DFT results

With GGA-PBEsol, we obtain for a (101)-oriented slab of CrNb4Si3 (about 9 Å thick) a work function of 4.20 eV.
With LDA, we obtain for the (110) orthorhombic Ba3LaO4 surface (space group Pmn21) (11.5 Å film) a work function of 2.31 eV.
With optB88-vdW, we obtain for a (101)-oriented slab of Ge2Ru3Ta (about 11 Å thick (on the ordered crystal's own axes)) a work function of 4.85 eV.
With r²SCAN, we obtain for the (11-20) rhombohedral BaIn2Mg2Sr2 surface (space group R-3m) (5.2 Å film) a work function of 2.70 eV.